Simulation summary

formula, symmetry, functional, lowest optical phonon at the zone centre (negative if imaginary) [cm⁻¹]
RbKNaSb, "P-3m1, No. 164", PBEsol, 38.22